Fe5Co3Pt2 (P4/mmm) by PBE -> lattice constant a 2.786 Å, c 16.23 Å, density ρ 11.15 g/cm3, average nearest-neighbor distance ⟨dNN⟩ 2.527 Å